formula & system & method & remark & Al-N bond length (min) [angstrom] & maximum bond distance r$_{max}$(Al–N) [angstrom] & Al–N(ads) bond length [angstrom] \\
\hline
AlN(0001) slab with three F adatoms per four first-layer Al atoms & surface Al atom (bonded to 3 N, and to N of the adsorbate; 1.7 Å below the adsorbate-free surface's top heavy atom) beside intact adsorbed HNMe2, at a coverage of 1.00/nm² & r2SCAN+rVV10 & the slab has an unscreened polarization field; a bond of the surface opens & 1.89 & 1.90 & 2.00 \\